Calculated properties

Calculations on an isolated pair of neutral Si and Cu atoms (lowest electronic state found, positive if the Cu end is positive) with scalar-relativistic r²SCAN yield a μ at 1.1 Å separation of 0.17 D, a μ at 1.2 Å separation of 0.37 D, a μ at 1.3 Å separation of 0.62 D, a μ at 1.4 Å separation of 0.87 D, a μ at 1.5 Å separation of 0.79 D and a μ at 1.6 Å separation of 1.01 D.
Calculations on an isolated neutral Xe–Hf atom pair (positive sign corresponds to δ+ on Hf, lowest electronic state obtained) with scalar-relativistic r²SCAN yield a μ at 0.4 Å separation of 1.08 D, a μ at 0.45 Å separation of 3.58 D, a μ at 0.5 Å separation of 2.43 D, a μ at 0.6 Å separation of -2.59 D, a μ at 0.7 Å separation of -3.75 D and a μ at 0.8 Å separation of -4.15 D.
Calculations on gaseous SeH(NCO) with PBE0-D3(BJ) yield a permanent electric dipole moment of 2.38 D, an orbital energy of the HOMO of -6.94 eV, a computed HOMO-LUMO separation of 5.14 eV, an E_ZPE of 54.5 kJ/mol, a standard entropy S° at 298 K of 304 J/(mol K) and a harmonic ν̃ of the most intense IR band of 2348 cm^-1.
Calculations on gaseous InMe2(iBu) (name: isobutyldimethylindium) with ωB97M-V without VV10//ωB97X-D3(BJ) yield a net dipole moment of 0.42 D.
Calculations on gaseous Hf(OSiH2OSiH2OSiH2Cl)Cp2Cl with ωB97X-D3(BJ) yield a net dipole moment of 4.09 D.
Calculations on gaseous As(OEt)3 (name: triethoxyarsine) with ωB97M-V without VV10//ωB97X-D3(BJ) yield a net dipole moment of 1.46 D.
Calculations on an isolated pair of neutral O and In atoms (lowest electronic state found, positive if the In end is positive) with scalar-relativistic r²SCAN yield a μ at 1.1 Å separation of -1.49 D, a μ at 1.2 Å separation of 0.02 D, a μ at 1.3 Å separation of 1.12 D, a μ at 1.4 Å separation of 1.97 D, a μ at 1.5 Å separation of 2.63 D and a μ at 1.6 Å separation of 3.14 D.
Calculations on gaseous ZrCl4(py) (py: pyridine) with PBE0-D3(BJ) yield a permanent electric dipole moment of 7.77 D, an orbital energy of the HOMO of -8.52 eV, a computed HOMO-LUMO separation of 6.00 eV, an E_ZPE of 252.7 kJ/mol, a standard entropy S° at 298 K of 493 J/(mol K) and a harmonic ν̃ of the most intense IR band of 400 cm^-1.
With PBE0-D3(BJ), we obtain for gaseous MoCl5(C2H4) a permanent electric dipole moment of 3.03 D, an orbital energy of the HOMO of -7.59 eV, a computed HOMO-LUMO separation of 2.55 eV, an E_ZPE of 160.3 kJ/mol, a standard entropy S° at 298 K of 467 J/(mol K) and a harmonic ν̃ of the most intense IR band of 378 cm^-1.
With rev-vdW-DF2, we obtain for gaseous Ba(C11H21N2)2 (C11H21N2 has SMILES CC(=CC(C)=NC(C)C)[N-]C(C)C) (from the crystal with space group C2/c, 2 formula units per primitive cell, hypothetical packing copied from the Sr analogue) a permanent electric dipole moment (μ) of 0.34 D, an average Ba–N bond length of 2.658 Å and an average Ba–C bond length of 3.190 Å.
With PBE0-D3(BJ), we obtain for gaseous BMe3(NMe3) a permanent electric dipole moment of 4.47 D, an orbital energy of the HOMO of -7.29 eV, a computed HOMO-LUMO separation of 6.91 eV, an E_ZPE of 631.0 kJ/mol, a standard entropy S° at 298 K of 406 J/(mol K) and a harmonic ν̃ of the most intense IR band of 3072 cm^-1.
With PBE0-D3(BJ), we obtain for gaseous GaBr3(thf) (thf: tetrahydrofuran) a permanent electric dipole moment of 6.56 D, an orbital energy of the HOMO of -7.89 eV, a computed HOMO-LUMO separation of 6.70 eV, an E_ZPE of 321.1 kJ/mol, a standard entropy S° at 298 K of 488 J/(mol K) and a harmonic ν̃ of the most intense IR band of 884 cm^-1.
Calculations on an isolated neutral Ru–Os atom pair (positive sign corresponds to δ+ on Os, lowest electronic state obtained) with scalar-relativistic r²SCAN yield a μ at 0.4 Å separation of -3.35 D, a μ at 0.45 Å separation of 0.49 D, a μ at 0.5 Å separation of -0.73 D, a μ at 0.6 Å separation of 1.07 D, a μ at 0.7 Å separation of 0.42 D and a μ at 0.8 Å separation of -0.44 D.
Calculations on gaseous ZrI4 with PBE0-D3(BJ) yield a molecular dipole of 0.00 D, an E(HOMO) of -7.91 eV, a computed HOMO/LUMO gap, ΔE(H-L) of 4.90 eV, a ZPVE of 7.1 kJ/mol and a standard entropy S° at 298 K of 421 J/(mol K).
Calculations on an isolated neutral Ga–Sr atom pair (positive sign corresponds to δ+ on Sr, lowest electronic state obtained) with scalar-relativistic r²SCAN yield a μ at 2 Å separation of 1.72 D, a μ at 2.2 Å separation of 2.75 D, a μ at 2.4 Å separation of 3.82 D and a μ at 2.6 Å separation of 4.66 D.
With ωB97M-V without VV10//ωB97X-D3(BJ), we obtain for gaseous LaBr2 (name: lanthanum dibromide) a net dipole moment of 5.09 D.
With scalar-relativistic r²SCAN, we obtain for an isolated pair of neutral Na and K atoms (lowest electronic state found, positive if the K end is positive) a μ at 0.9 Å separation of 2.79 D, a μ at 1 Å separation of 2.53 D, a μ at 1.1 Å separation of 2.49 D, a μ at 1.2 Å separation of 2.52 D, a μ at 1.3 Å separation of 2.55 D and a μ at 1.4 Å separation of 2.54 D.
Calculations on gaseous In(MeCp) with PBE0-D3(BJ) yield a permanent electric dipole moment of 0.76 D, an orbital energy of the HOMO of -6.30 eV, a computed HOMO-LUMO separation of 5.63 eV, an E_ZPE of 290.0 kJ/mol, a standard entropy S° at 298 K of 359 J/(mol K) and a harmonic ν̃ of the most intense IR band of 785 cm^-1.
With ωB97X-D3(BJ), we obtain for gaseous CH3CH2SSiH2OSiH2OH a net dipole moment of 2.66 D.
With scalar-relativistic r²SCAN, we obtain for an isolated pair of neutral S and Hg atoms (lowest electronic state found, positive if the Hg end is positive) a μ at 1.3 Å separation of 1.92 D, a μ at 1.4 Å separation of 2.20 D, a μ at 1.5 Å separation of 2.50 D, a μ at 1.6 Å separation of 2.82 D, a μ at 1.8 Å separation of 3.45 D and a μ at 2 Å separation of 4.00 D.
Calculations on gaseous [CuI]2 (name: copper monoiodide dimer) with ωB97M-V without VV10//ωB97X-D3(BJ) yield a net dipole moment of 0.02 D.
Calculations on an isolated neutral In–Sn atom pair (positive sign corresponds to δ+ on Sn, lowest electronic state obtained) with scalar-relativistic r²SCAN yield a μ at 0.8 Å separation of 0.78 D, a μ at 0.9 Å separation of -4.17 D, a μ at 1 Å separation of 0.24 D, a μ at 1.1 Å separation of -0.01 D, a μ at 1.2 Å separation of 0.16 D and a μ at 1.3 Å separation of -0.03 D.
Calculations on gaseous SO2H2 (name: dihydridodioxosulfur) with ωB97M-V without VV10//ωB97X-D3(BJ) yield a net dipole moment of 3.33 D.
Calculations on an isolated neutral Ne–Y atom pair (positive sign corresponds to δ+ on Y, lowest electronic state obtained) with scalar-relativistic r²SCAN yield a μ at 1.1 Å separation of -0.97 D, a μ at 1.2 Å separation of -1.21 D, a μ at 1.3 Å separation of -1.31 D, a μ at 1.4 Å separation of -1.38 D, a μ at 1.5 Å separation of -1.48 D and a μ at 1.6 Å separation of -1.61 D.
Calculations on gaseous SiCl2(CH2CH2CH3)(CH2SiH2CH2SiH2Cl) with ωB97X-D3(BJ) yield a net dipole moment of 2.35 D.
Calculations on gaseous Mo(CH3O)(OH)Cl3 with ωB97X-D3(BJ) yield a net dipole moment of 4.31 D.
Calculations on gaseous Ge(NMe2)3(OH) with PBE0-D3(BJ) yield a permanent electric dipole moment of 1.24 D, an orbital energy of the HOMO of -5.87 eV, a computed HOMO-LUMO separation of 5.57 eV, an E_ZPE of 685.1 kJ/mol, a standard entropy S° at 298 K of 540 J/(mol K) and a harmonic ν̃ of the most intense IR band of 2967 cm^-1.
With scalar-relativistic r²SCAN, we obtain for an isolated pair of neutral Nb and Sb atoms (lowest electronic state found, positive if the Sb end is positive) a μ at 1.4 Å separation of -0.73 D, a μ at 1.5 Å separation of 0.11 D, a μ at 1.6 Å separation of -0.61 D, a μ at 1.8 Å separation of -1.57 D, a μ at 2 Å separation of -3.07 D and a μ at 2.2 Å separation of -3.64 D.
Calculations on gaseous BiBr with PBE0-D3(BJ) (remark: spin-orbit coupling is treated only roughly) yield a permanent electric dipole moment of 2.63 D, an orbital energy of the HOMO of -6.16 eV, a computed HOMO-LUMO separation of 3.22 eV, an E_ZPE of 1.4 kJ/mol, a standard entropy S° at 298 K of 266 J/(mol K) and a harmonic ν̃ of the most intense IR band of 227 cm^-1.
With scalar-relativistic r²SCAN, we obtain for an isolated pair of neutral F and Ir atoms (lowest electronic state found, positive if the Ir end is positive) a μ at 1.1 Å separation of -2.92 D, a μ at 1.2 Å separation of -2.01 D, a μ at 1.3 Å separation of -1.13 D, a μ at 1.4 Å separation of -0.33 D, a μ at 1.5 Å separation of 0.41 D and a μ at 1.6 Å separation of 1.10 D.
With PBE0-D3(BJ), we obtain for gaseous AlMe2Cl(CO) a permanent electric dipole moment of 2.93 D, an orbital energy of the HOMO of -7.67 eV, a computed HOMO-LUMO separation of 5.48 eV, an E_ZPE of 209.7 kJ/mol, a standard entropy S° at 298 K of 410 J/(mol K) and a harmonic ν̃ of the most intense IR band of 2281 cm^-1.
With scalar-relativistic r²SCAN, we obtain for an isolated neutral H–Li atom pair (positive sign corresponds to δ+ on Li, lowest electronic state obtained) a μ at 0.05 Å separation of 0.01 D, a μ at 0.07 Å separation of 0.03 D, a μ at 0.1 Å separation of 0.06 D, a μ at 0.125 Å separation of 0.11 D, a μ at 0.15 Å separation of 0.15 D and a μ at 0.2 Å separation of 0.23 D.